{"compound": "C13H4BF10NO2S", "space_group": "P-1, triclinic", "method": "r²SCAN+rVV10", "average QTAIM atomic volume of F [Å3]": 15.0}
{"compound": "Hf5Si3N", "space_group": "P63/mcm, hexagonal", "method": "r2SCAN", "average QTAIM atomic volume of Hf [Å3]": 13.7, "average QTAIM atomic volume of Si [Å3]": 21.7, "average QTAIM atomic volume of N [Å3]": 11.6}
{"compound": "TmFe2O4", "space_group": "C2/m, monoclinic", "method": "r²SCAN+U", "average QTAIM atomic volume of Tm [Å3]": 12.3, "average QTAIM atomic volume of Fe [Å3]": 9.7, "average QTAIM atomic volume of O [Å3]": 13.6}
{"compound": "Mg2VPt3Sb3", "space_group": "Cc", "method": "r2SCAN", "average QTAIM atomic volume of Mg [Å3]": 5.9, "average QTAIM atomic volume of V [Å3]": 11.4, "average QTAIM atomic volume of Pt [Å3]": 27.2, "average QTAIM atomic volume of Sb [Å3]": 25.4}
{"compound": "VPd5Pt6", "space_group": "Cmmm, orthorhombic", "method": "r2SCAN", "average QTAIM atomic volume of V [Å3]": 9.0, "average QTAIM atomic volume of Pd [Å3]": 14.1, "average QTAIM atomic volume of Pt [Å3]": 16.5}
{"compound": "PbCdF4", "space_group": "P4/mmm, tetragonal", "method": "r2SCAN", "average QTAIM atomic volume of Pb [Å3]": 20.2, "average QTAIM atomic volume of Cd [Å3]": 14.3, "average QTAIM atomic volume of F [Å3]": 13.8}
{"compound": "Hf2CuZn3", "space_group": "Pmm2, orthorhombic", "method": "r2SCAN", "average QTAIM atomic volume of Hf [Å3]": 15.2, "average QTAIM atomic volume of Cu [Å3]": 16.3, "average QTAIM atomic volume of Zn [Å3]": 16.7}
{"compound": "C11H6As2Fe3O9", "space_group": "Cmc21, orthorhombic", "method": "r²SCAN+rVV10", "average QTAIM atomic volume of Fe [Å3]": 10.0, "average QTAIM atomic volume of H [Å3]": 6.6, "average QTAIM atomic volume of C [Å3]": 10.6, "average QTAIM atomic volume of As [Å3]": 19.8, "average QTAIM atomic volume of O [Å3]": 19.7}
{"compound": "La6As2Te3Se", "space_group": "C2/m, monoclinic", "method": "r²SCAN+rVV10", "average QTAIM atomic volume of La [Å3]": 24.0, "average QTAIM atomic volume of As [Å3]": 35.4, "average QTAIM atomic volume of Te [Å3]": 42.4, "average QTAIM atomic volume of Se [Å3]": 33.8}
{"compound": "Y5Rh2O12", "space_group": "C2/m, monoclinic", "method": "r2SCAN", "average QTAIM atomic volume of Y [Å3]": 12.5, "average QTAIM atomic volume of Rh [Å3]": 10.3, "average QTAIM atomic volume of O [Å3]": 13.8}
{"compound": "Y3Pd2Sn3", "space_group": "Cmcm, orthorhombic", "method": "r2SCAN", "average QTAIM atomic volume of Y [Å3]": 17.0, "average QTAIM atomic volume of Pd [Å3]": 25.2, "average QTAIM atomic volume of Sn [Å3]": 28.9}
{"compound": "AlPS4", "space_group": "P-42c, tetragonal", "method": "r²SCAN+rVV10", "average QTAIM atomic volume of Al [Å3]": 5.2, "average QTAIM atomic volume of P [Å3]": 10.6, "average QTAIM atomic volume of S [Å3]": 32.2}